Computed values

| formula | system | method | remark | result |
|---|---|---|---|---|
| isolated neutral I–Ir atom pair | unrestricted formalism, lowest electronic state obtained | scalar-relativistic MP2 | unlike r2SCAN's | net number of unpaired spins (1.2 Å apart) 0.00 |
| an isolated pair of neutral Ni and Mo atoms | lowest electronic state found, spin-unrestricted | scalar-relativistic ωB97M-V | unlike r2SCAN's | net number of unpaired spins (2.2 Å apart) 6 |
| an isolated pair of neutral Nb and I atoms | lowest electronic state found, spin-unrestricted | scalar-relativistic Hartree-Fock | unlike r2SCAN's | net number of unpaired spins (0.6 Å apart) 2; net number of unpaired spins (1.2 Å apart) 4; net number of unpaired spins (1.3 Å apart) 6; net number of unpaired spins (1.4 Å apart) 6; net number of unpaired spins (1.5 Å apart) 6; net number of unpaired spins (1.6 Å apart) 4 |
| an isolated pair of neutral Li and Co atoms | lowest electronic state found, spin-unrestricted | scalar-relativistic Hartree-Fock | unlike r2SCAN's | net number of unpaired spins (0.7 Å apart) 2; net number of unpaired spins (0.8 Å apart) 2; net number of unpaired spins (0.9 Å apart) 2 |
| isolated neutral V–Pb atom pair | unrestricted formalism, lowest electronic state obtained | scalar-relativistic r2SCAN | - | net number of unpaired spins (0.7 Å apart) 1; net number of unpaired spins (0.8 Å apart) 1; net number of unpaired spins (0.9 Å apart) 1; net number of unpaired spins (1 Å apart) 1; net number of unpaired spins (1.1 Å apart) 1; net number of unpaired spins (2.4 Å apart) 5 |
| isolated neutral F–Ta atom pair | unrestricted formalism, lowest electronic state obtained | scalar-relativistic ωB97M-V | unlike r2SCAN's | net number of unpaired spins (0.9 Å apart) 2; net number of unpaired spins (1 Å apart) 2; net number of unpaired spins (1.1 Å apart) 2; net number of unpaired spins (1.2 Å apart) 2; net number of unpaired spins (1.3 Å apart) 2; net number of unpaired spins (1.4 Å apart) 2 |
| isolated neutral Be–Lu atom pair | unrestricted formalism, lowest electronic state obtained | scalar-relativistic MP2 | less sure, as one determinant describes the pair poorly; unlike r2SCAN's | net number of unpaired spins (1.6 Å apart) 3 |
| isolated neutral La–Au atom pair | unrestricted formalism, lowest electronic state obtained | scalar-relativistic Hartree-Fock | unlike r2SCAN's | net number of unpaired spins (0.7 Å apart) 6; net number of unpaired spins (0.8 Å apart) 6 |
| isolated neutral Ar–Ni atom pair | unrestricted formalism, lowest electronic state obtained | scalar-relativistic r2SCAN | - | net number of unpaired spins (2 Å apart) 2; net number of unpaired spins (2.2 Å apart) 2; net number of unpaired spins (2.4 Å apart) 2; net number of unpaired spins (2.6 Å apart) 2; net number of unpaired spins (2.8 Å apart) 2 |
| an isolated pair of neutral Nb and Cd atoms | lowest electronic state found, spin-unrestricted | scalar-relativistic r2SCAN | - | net number of unpaired spins (1.3 Å apart) 5; net number of unpaired spins (1.4 Å apart) 5; net number of unpaired spins (1.5 Å apart) 5; net number of unpaired spins (1.6 Å apart) 5; net number of unpaired spins (1.8 Å apart) 5; net number of unpaired spins (2 Å apart) 5 |
| isolated neutral Mn–Cu atom pair | unrestricted formalism, lowest electronic state obtained | scalar-relativistic r2SCAN | spin-contaminated, so the true ground state's may differ | net number of unpaired spins (0.5 Å apart) 2 |
| an isolated pair of neutral Mg and Hg atoms | lowest electronic state found, spin-unrestricted | scalar-relativistic r2SCAN | - | net number of unpaired spins (0.6 Å apart) 0.00; net number of unpaired spins (0.7 Å apart) 0.00; net number of unpaired spins (0.8 Å apart) 2; net number of unpaired spins (0.9 Å apart) 4; net number of unpaired spins (1 Å apart) 4; net number of unpaired spins (1.2 Å apart) 2 |
| isolated neutral Cr–Sb atom pair | unrestricted formalism, lowest electronic state obtained | scalar-relativistic ωB97M-V | unlike r2SCAN's | net number of unpaired spins (0.45 Å apart) 1; net number of unpaired spins (1.5 Å apart) 3 |
| an isolated pair of neutral Ag atoms | lowest electronic state found, spin-unrestricted | scalar-relativistic MP2 | unlike r2SCAN's | net number of unpaired spins (1.1 Å apart) 4 |
| isolated neutral Al–Hg atom pair | unrestricted formalism, lowest electronic state obtained | scalar-relativistic r2SCAN | - | net number of unpaired spins (2 Å apart) 1; net number of unpaired spins (2.2 Å apart) 1; net number of unpaired spins (2.4 Å apart) 1; net number of unpaired spins (2.6 Å apart) 1 |
| isolated neutral Ar–Ca atom pair | unrestricted formalism, lowest electronic state obtained | scalar-relativistic r2SCAN | - | net number of unpaired spins (0.8 Å apart) 4; net number of unpaired spins (0.9 Å apart) 4; net number of unpaired spins (1.1 Å apart) 2; net number of unpaired spins (1.2 Å apart) 0.00; net number of unpaired spins (1.3 Å apart) 0.00; net number of unpaired spins (1.4 Å apart) 0.00 |
| an isolated pair of neutral O and Re atoms | lowest electronic state found, spin-unrestricted | scalar-relativistic r2SCAN | - | net number of unpaired spins (1.1 Å apart) 1; net number of unpaired spins (1.2 Å apart) 1; net number of unpaired spins (1.3 Å apart) 1; net number of unpaired spins (1.4 Å apart) 1; net number of unpaired spins (1.5 Å apart) 1 |
| an isolated pair of neutral Mn and Kr atoms | lowest electronic state found, spin-unrestricted | scalar-relativistic r2SCAN | - | net number of unpaired spins (3.25 Å apart) 5; net number of unpaired spins (3.5 Å apart) 5; net number of unpaired spins (3.75 Å apart) 5 |
| an isolated pair of neutral Ag and Pt atoms | lowest electronic state found, spin-unrestricted | scalar-relativistic ωB97M-V | unlike r2SCAN's | net number of unpaired spins (0.45 Å apart) 3; net number of unpaired spins (1.1 Å apart) 1; net number of unpaired spins (1.2 Å apart) 5 |
| isolated neutral Ag–W atom pair | unrestricted formalism, lowest electronic state obtained | scalar-relativistic Hartree-Fock | unlike r2SCAN's | net number of unpaired spins (1.2 Å apart) 5; net number of unpaired spins (1.3 Å apart) 5 |
| isolated neutral Si–Ru atom pair | unrestricted formalism, lowest electronic state obtained | scalar-relativistic r2SCAN | - | net number of unpaired spins (1.8 Å apart) 2; net number of unpaired spins (2 Å apart) 2 |
| an isolated pair of neutral B and Tc atoms | lowest electronic state found, spin-unrestricted | scalar-relativistic MP2 | unlike r2SCAN's | net number of unpaired spins (0.9 Å apart) 0.00 |
| an isolated pair of neutral Cr and Pd atoms | lowest electronic state found, spin-unrestricted | scalar-relativistic r2SCAN | - | net number of unpaired spins (0.25 Å apart) 2; net number of unpaired spins (0.3 Å apart) 0.00; net number of unpaired spins (0.35 Å apart) 0.00; net number of unpaired spins (0.4 Å apart) 2; net number of unpaired spins (0.45 Å apart) 2; net number of unpaired spins (0.5 Å apart) 2 |
| isolated neutral Ar–Hf atom pair | unrestricted formalism, lowest electronic state obtained | scalar-relativistic CCSD(T) | unlike r2SCAN's | net number of unpaired spins (1 Å apart) 0.00; net number of unpaired spins (1.1 Å apart) 2; net number of unpaired spins (1.2 Å apart) 2; net number of unpaired spins (1.3 Å apart) 2; net number of unpaired spins (1.4 Å apart) 2; net number of unpaired spins (1.5 Å apart) 2 |
| isolated neutral Cl–Ta atom pair | unrestricted formalism, lowest electronic state obtained | scalar-relativistic r2SCAN | - | net number of unpaired spins (0.7 Å apart) 2; net number of unpaired spins (0.8 Å apart) 0.00; net number of unpaired spins (0.9 Å apart) 0.00; net number of unpaired spins (1 Å apart) 0.00; net number of unpaired spins (1.1 Å apart) 2; net number of unpaired spins (2 Å apart) 4 |
| an isolated pair of neutral Co and Ir atoms | lowest electronic state found, spin-unrestricted | scalar-relativistic Hartree-Fock | unlike r2SCAN's | net number of unpaired spins (1.4 Å apart) 4; net number of unpaired spins (1.6 Å apart) 6; net number of unpaired spins (1.8 Å apart) 6 |
| isolated neutral Si–Ba atom pair | unrestricted formalism, lowest electronic state obtained | scalar-relativistic r2SCAN | - | net number of unpaired spins (1.2 Å apart) 0.00; net number of unpaired spins (1.3 Å apart) 0.00; net number of unpaired spins (1.4 Å apart) 0.00; net number of unpaired spins (1.5 Å apart) 0.00; net number of unpaired spins (1.6 Å apart) 0.00; net number of unpaired spins (1.8 Å apart) 0.00 |
| isolated neutral Zr–Rh atom pair | unrestricted formalism, lowest electronic state obtained | scalar-relativistic r2SCAN | spin-contaminated, so the true ground state's may differ | net number of unpaired spins (0.4 Å apart) 1 |
| an isolated pair of neutral Al and Pt atoms | lowest electronic state found, spin-unrestricted | scalar-relativistic r2SCAN | - | net number of unpaired spins (0.6 Å apart) 3; net number of unpaired spins (0.7 Å apart) 3; net number of unpaired spins (0.8 Å apart) 3; net number of unpaired spins (0.9 Å apart) 3; net number of unpaired spins (1 Å apart) 3; net number of unpaired spins (1.1 Å apart) 1 |
| isolated neutral Sc–Mo atom pair | unrestricted formalism, lowest electronic state obtained | scalar-relativistic MP2 | unlike r2SCAN's | net number of unpaired spins (0.4 Å apart) 3 |
| isolated neutral Mg–Ca atom pair | unrestricted formalism, lowest electronic state obtained | scalar-relativistic r2SCAN | - | net number of unpaired spins (1.3 Å apart) 2; net number of unpaired spins (1.4 Å apart) 2; net number of unpaired spins (1.5 Å apart) 2; net number of unpaired spins (1.6 Å apart) 2; net number of unpaired spins (1.8 Å apart) 2; net number of unpaired spins (2 Å apart) 2 |
| an isolated pair of neutral Be and Cr atoms | lowest electronic state found, spin-unrestricted | scalar-relativistic PBE0 | unlike r2SCAN's | net number of unpaired spins (0.125 Å apart) 2; net number of unpaired spins (0.15 Å apart) 2; net number of unpaired spins (0.2 Å apart) 2; net number of unpaired spins (0.25 Å apart) 2; net number of unpaired spins (0.3 Å apart) 2; net number of unpaired spins (0.4 Å apart) 2 |